{"formula": "SrPd2Zn", "sg": "R-3m", "xc": "r²SCAN", "average volume per atom [Å³/atom]": 19}
{"formula": "La₄AsTe₂Se", "sg": "P2/m", "xc": "r2SCAN+rVV10", "average volume per atom [Å³/atom]": 31}
{"formula": "EuPtBr6", "sg": "C2/c", "xc": "r2SCAN+rVV10", "average volume per atom [Å³/atom]": 28}
{"formula": "Sr-Pd-Ag-Al compound Sr₂Pd₃AgAl₄", "sg": "P4̄m2", "xc": "r²SCAN", "average volume per atom [Å³/atom]": 20}
{"formula": "K2LaCeO4", "sg": "P2/m", "xc": "r2SCAN+U", "average volume per atom [Å³/atom]": 18}
{"formula": "Ca-Zn-Ga-Al compound Ca₂Zn₄GaAl₃", "sg": "P4̄m2", "xc": "r²SCAN", "average volume per atom [Å³/atom]": 19}
{"formula": "Fr2TlLaI6", "sg": "Fm-3m", "xc": "r2SCAN+rVV10", "average volume per atom [Å³/atom]": 53}
{"formula": "rubidium neodymium neptunium sulfide (Rb₂Nd₂NpS₆)", "sg": "C2/m", "xc": "r2SCAN+rVV10", "average volume per atom [Å³/atom]": 31}
{"formula": "lithium yttrium scandium telluride (Li₂YScTe₄)", "sg": "P2/m", "xc": "r2SCAN+rVV10", "average volume per atom [Å³/atom]": 27}
{"formula": "Zr₃AsP₂", "sg": "P6₃/mmc", "xc": "r²SCAN", "average volume per atom [Å³/atom]": 19}
{"formula": "Ti-Pd-Au compound TiPd₄Au₂", "sg": "C2/m", "xc": "r²SCAN", "average volume per atom [Å³/atom]": 16}
{"formula": "Ni₄CBi₂", "sg": "I4/mmm", "xc": "r²SCAN", "average volume per atom [Å³/atom]": 15}
{"formula": "NaH₃F₄", "sg": "R3̄c", "xc": "r²SCAN", "average volume per atom [Å³/atom]": 10}
{"formula": "platinum indium antimonide (PtInSb)", "sg": "F4̄3m", "xc": "r²SCAN", "average volume per atom [Å³/atom]": 23}
{"formula": "cesium lithium uranium telluride (CsLiUTe₃)", "sg": "Cmcm", "xc": "r2SCAN+rVV10", "average volume per atom [Å³/atom]": 36}
{"formula": "C3H10HgI3N", "sg": "P21/c", "xc": "r2SCAN+rVV10", "average volume per atom [Å³/atom]": 16}